DFT results

Calculations on Ti$_6$InSn$_2$ (P$\bar{6}$2m) with r²SCAN yield a mean atomic volume of 19.0 Å³/atom. With GGA-PBEsol, we obtain for Li$_2$LaBiSe$_2$S$_2$ (P2/m) a mean atomic volume of 22.9 Å³/atom. With WC, we obtain for LaAu$_2$Pb$_2$ (I4/mmm) a mean atomic volume of 26.2 Å³/atom. Calculations on TaNbCuAl$_3$ (R3m) with GGA-PBEsol yield a mean atomic volume of 14.8 Å³/atom.